First-principles data

Calculations on one impact of a neutral 50 eV Ar atom on Si(100)-(2×1), with one Br on each dimer atom (incident at 75° from the normal, on a line that passes 1.18 Å from Br 2.1 Å above the top and 0.66 Å from Br 2.1 Å above the top, slab at 0 K, at the moment of the greatest force on the projectile) with PBEsol on r²SCAN geometries (remark: not checked against measurements; one trajectory, not a mean) yield a potential energy with respect to the substrate at rest and the projectile at infinite separation of 7.56 eV.
Calculations on one impact of a neutral 15 eV Ar atom on Mo(110)(2×1)-O at half-monolayer coverage, threefold-hollow sites (incident along the normal, on a line that passes 0.97 Å from Mo 0.1 Å below the top and 1.70 Å from Mo at the top, slab at 0 K, at the moment of the greatest force on the projectile) with r²SCAN+rVV10 on r²SCAN geometries (remark: not checked against measurements; one trajectory, not a mean) yield a potential energy with respect to the substrate at rest and the projectile at infinite separation of 9.72 eV.
With r²SCAN+rVV10 on r²SCAN geometries, we obtain for one impact of a neutral 25 eV O atom on amorphous SiO2 with a free OH surface concentration of 1.4 × 10¹⁴ cm⁻² (0 K slab, normal-incidence trajectory whose line lies 0.34 Å from O 0.6 Å under the top and 1.46 Å from Si 1.2 Å under the top, taken at the projectile's force maximum) (remark: not checked against measurements; one trajectory, not a mean; a learned potential made the glass) a potential energy with respect to the substrate at rest and the projectile at infinite separation of 10.65 eV.
Calculations on one impact of a neutral 50 eV Ar atom on fluorinated monoclinic HfO2(-111), with 18.3 F per nm² (incident along the normal, on a line that passes 1.88 Å from F 1.8 Å above the top and 1.18 Å from F 1.2 Å above the top, slab at 0 K, at the moment of the greatest force on the projectile) with PBEsol on r²SCAN geometries (remark: not checked against measurements; one trajectory, not a mean) yield a potential energy with respect to the substrate at rest and the projectile at infinite separation of 17.54 eV.